Calculated properties

the gas-phase ion-pair formation e⁻ + ZrCpH2 → ZrH2⁺ + Cp⁻ + e⁻; ωB97M-V//ωB97X-D3(BJ) (remark: not checked against measurements); thermochemical threshold energy at 0 K: 9.80 eV
gas-phase dissociative electron attachment e⁻ + SiF3(NEt2) → SiF3⁻ + NEt2; r2SCAN-D4//ωB97X-D3(BJ) (remark: not checked against measurements); thermochemical threshold energy at 0 K: 1.99 eV
gas-phase dissociative ionization e⁻ + RuMeF2 → RuF2 + CH3⁺ + 2 e⁻; CCSD(T)//ωB97X-D3(BJ) (remark: not checked against measurements); thermochemical threshold energy at 0 K: 11.80 eV
gas-phase electron-impact dissociative ionization e + Rh(PF₃)₃ → Rh(PF₃)₂⁺ + PF₃ + 2e; r2SCAN-D4//ωB97X-D3(BJ) (remark: not checked against measurements); thermochemical threshold energy at 0 K: 9.01 eV
the gas-phase ion-pair formation e⁻ + AlMe2(Me-amd) → AlMe(Me-amd)⁺ + CH3⁻ + e⁻, Me-amd: N,N'-dimethylacetamidinato; ωB97M-V//ωB97X-D3(BJ) (remark: not checked against measurements); thermochemical threshold energy at 0 K: 8.47 eV
the gas-phase ion-pair formation e⁻ + AlCl3(OH2) → AlCl2(OH2)⁺ + Cl⁻ + e⁻; CCSD(T)//ωB97X-D3(BJ) (remark: not checked against measurements); thermochemical threshold energy at 0 K: 8.01 eV
EI fragmentation pathway BaH + e⁻ → Ba⁺ + H + 2e⁻ (gas phase); r2SCAN-D4//ωB97X-D3(BJ) (remark: not checked against measurements); thermochemical threshold energy at 0 K: 7.34 eV
gas-phase dissociative ionization e⁻ + Hf(OiPr)4 → Hf(OiPr)3 + OiPr⁺ (rearranged) + 2 e⁻; r2SCAN-D4//ωB97X-D3(BJ) (remark: not checked against measurements); thermochemical threshold energy at 0 K: 10.64 eV